Computed values

crystal & symmetry & functional & remark & K$_0$ [GPa] \\
\hline
tetragonal Y-Zn-Al compound YZn$_2$Al$_2$ & I4/mmm & HSE06 & - & 83 \\
hexagonal Sc-Ir-Ga compound ScIrGa & P-6m2 & PET-MAD-S 1.6 (machine-learned potential) & - & 138 \\
tetragonal Ca-Mg-Cu compound CaMgCu & I4mm & PBEsol & - & 41 \\
tetragonal MgScNS & P4/mmm & PBEsol & - & 125 \\
ScAg5Si & P4/mmm & PET-MAD-S 1.6 (machine-learned potential) & doubtful: it relaxed to a cell whose proportions differ from the given one's by over 8% & 80 \\
trigonal Li$_2$SiF$_6$ & P-31m & PET-MAD-S 1.6 (machine-learned potential) & - & 69 \\
orthorhombic Ti$_2$VSi$_6$ (titanium vanadium silicide) & C222 & PBEsol & - & 165 \\
monoclinic Sr$_2$ScSbO$_6$ & C2/m & PBEsol & - & 155 \\
orthorhombic Al$_2$PSbO$_8$ & Cmmm & PBEsol & - & 232 \\
tetragonal Ta-Fe-Co compound Ta$_4$FeCo & I422 & HSE06 & - & 237 \\
rhombohedral CaZn$_3$O$_4$ (calcium zinc oxide) & R-3m & MACE-MPA-0+D3(BJ) (machine-learned potential) & - & 160 \\
orthorhombic Na$_2$HgCl$_4$ (sodium mercury chloride) & Cmmm & PET-OMAD-S+D3(BJ) (machine-learned potential) & - & 19 \\
tetragonal TiRu$_2$P$_2$ (titanium ruthenium phosphide) & I4/mmm & PET-MAD-S 1.6 (machine-learned potential) & - & 198 \\
monoclinic Ga$_2$Al$_4$PNAs$_4$ & Cm & PET-OMAD-S (machine-learned potential) & - & 78 \\
LiBa2CuO4 & P4/mmm & optB88-vdW & - & 88 \\
tetragonal Al$_3$P$_2$As & P-4m2 & PBEsol & - & 82 \\